YFe4Ni8 (C2/m), neutral Fe vacancy, 26-atom cell | DFT-r2SCAN | electronic density of states near the Fermi level (within about 0.4 eV) 0.760 states/eV per atom | spin polarisation near the Fermi level -55.85 % | total magnetization of the cell 30.95 μ_B | maximum spin magnetic moment on a single atom 3.083 μ_B
Ba3MnN3 (P6_3/m) | BLYP | electronic density of states near the Fermi level (within about 0.4 eV) 0.479 states/eV per atom | spin polarisation near the Fermi level 52.65 % | maximum spin magnetic moment on a single atom 0.901 μ_B
Y2PdAu3Ga4 (P-4m2), neutral V_Au (4-fold site), 30-atom host supercell | optPBE-vdW | electronic density of states near the Fermi level (within about 0.4 eV) 0.472 states/eV per atom
LaAuIn5 (P4/mmm), neutral In_La, 28-atom host supercell | DFT-r2SCAN | electronic density of states near the Fermi level (within about 0.4 eV) 0.425 states/eV per atom
TiPdTe4 (P-3m1) | DFT-HSE06 | electronic density of states near the Fermi level (within about 0.4 eV) 0.416 states/eV per atom
ordered PtSSe0.5Te0.5 (P3m1), Sb_Te (site 2 of 2), 1 out of 6 | r²SCAN+rVV10 | electronic density of states near the Fermi level (within about 0.4 eV) 0.186 states/eV per atom
ZrPt2Se4Te2 (P3m1), neutral Zr-on-Pt antisite (next to 3 Se and 3 Te), 36-atom cell | r²SCAN+D3(BJ) | electronic density of states near the Fermi level (within about 0.4 eV) 0.202 states/eV per atom
Pt7Cu (Fm-3m), Rh_Pt (next to 12 Pt), 1 out of 28 | DFT-HSE06 | electronic density of states near the Fermi level (within about 0.4 eV) 0.856 states/eV per atom
Zr5ScNbRh5 (P1), far pair | DFT-r2SCAN | electronic density of states near the Fermi level (within about 0.4 eV) 0.669 states/eV per atom | E(pair) − E(isolated defects) -0.124 eV
CaAuCu4 (F-43m) | vdW-DF-cx | electronic density of states near the Fermi level (within about 0.4 eV) 0.410 states/eV per atom
TaW4S8Se2 (P1), P_Se (site 2 of 2), 1 out of 4 | rVV10 (remark: doubtful: the average over energy may be far from the value at the Fermi level itself, and can even change the other way) | electronic density of states near the Fermi level (within about 0.4 eV) 0.320 states/eV per atom
WAl5 (P6_322), As_Al (site 3 of 3), dopant: As, 10% | PBEsol+SOC | electronic density of states near the Fermi level (within about 0.4 eV) 0.312 states/eV per atom
Sc4IrNi2 (R-3m), neutral V_Sc (7-fold site), 28-atom host supercell | DFT-HSE06 | electronic density of states near the Fermi level (within about 0.4 eV) 0.492 states/eV per atom
ordered Ta0.375Nb0.625P (Cm), neutral V_Nb (site 2 of 5), 32-atom host supercell | DFT-PBEsol | electronic density of states near the Fermi level (within about 0.4 eV) 0.398 states/eV per atom
Y2Mo2O7 (I41/amd), C substituting for O (next to 4 Y), 1 in 28 | DFT-r2SCAN | electronic density of states near the Fermi level (within about 0.4 eV) 0.236 states/eV per atom | spin polarisation near the Fermi level 89.75 % | total magnetization of the cell 14 μ_B | maximum spin magnetic moment on a single atom 1.601 μ_B
Ba2Sr8Mg (C2/m) | DFT-HSE06 | electronic density of states near the Fermi level (within about 0.4 eV) 1.175 states/eV per atom
Cs2OsCl5Br (I4mm), S substituting for Br, 1 in 4 | r²SCAN+D3(BJ)-ATM (remark: doubtful: the cells may differ in a second way, such as a distortion that only some of them made, so their differences needn't come from the stated change) | electronic density of states near the Fermi level (within about 0.4 eV) 0.264 states/eV per atom | spin polarisation near the Fermi level -94.87 %
Ru2Si (C2/m), neutral V_Ru (12-fold site), 36-atom host supercell | DFT-r2SCAN | electronic density of states near the Fermi level (within about 0.4 eV) 0.624 states/eV per atom
Ir3Co (C2/m), Pt_Ir (next to 3 Co and 9 Ir), 1 out of 27 | DFT-PBEsol | electronic density of states near the Fermi level (within about 0.4 eV) 1.065 states/eV per atom | spin polarisation near the Fermi level -12.42 % | total magnetization of the cell 13.92 μ_B | maximum spin magnetic moment on a single atom 1.562 μ_B
Sr3Y2Pt4 (C2/m) | DFT-r2SCAN | electronic density of states near the Fermi level (within about 0.4 eV) 0.542 states/eV per atom
Ti12AgIn3 (P4/mmm) | r²SCAN+D3(BJ) | electronic density of states near the Fermi level (within about 0.4 eV) 1.213 states/eV per atom
Pt3Ni5 (C2/m) | DFT-PBEsol | electronic density of states near the Fermi level (within about 0.4 eV) 1.486 states/eV per atom | spin polarisation near the Fermi level -50.43 % | maximum spin magnetic moment on a single atom 0.766 μ_B
Hf2Nb2TiC5 (R-3m), Zr_Hf, dopant: Zr, 16.7% | TASK | electronic density of states near the Fermi level (within about 0.4 eV) 0.221 states/eV per atom
Hf3AuCu2Zn3 (P31m), neutral V_Cu, 27-atom host supercell | DFT-PBEsol | electronic density of states near the Fermi level (within about 0.4 eV) 0.659 states/eV per atom
YRh4Ga6 (P-6m2), Au_Rh (10-fold site), 1 out of 12 | DFT-PBEsol | electronic density of states near the Fermi level (within about 0.4 eV) 0.414 states/eV per atom
beta-Nb2C, Na_Nb, 1 out of 18 | DFT-PBEsol | electronic density of states near the Fermi level (within about 0.4 eV) 0.534 states/eV per atom
HfTiMoNi (F-43m), neutral V_Hf, 32-atom host supercell | DFT-r2SCAN | electronic density of states near the Fermi level (within about 0.4 eV) 0.746 states/eV per atom
YNiIn2 (Cmcm) | DFT (LDA) | electronic density of states near the Fermi level (within about 0.4 eV) 0.483 states/eV per atom
Sc2HfN3 (P-3m1), C_N (next to 3 Hf and 3 Sc), 1 out of 12 | DFT-HSE06 | electronic density of states near the Fermi level (within about 0.4 eV) 0.130 states/eV per atom
K2NbSnO6 (Fm-3m), neutral V_Sn, 40-atom host supercell | DFT-PBEsol | electronic density of states near the Fermi level (within about 0.4 eV) 0.339 states/eV per atom
Ag5Cu2 (R-3m) | r²SCAN+D3(BJ) | electronic density of states near the Fermi level (within about 0.4 eV) 0.257 states/eV per atom
YNiZn11 (P-1), neutral V_Zn (next to 10 Zn), 26-atom host supercell | HISS | electronic density of states near the Fermi level (within about 0.4 eV) 0.326 states/eV per atom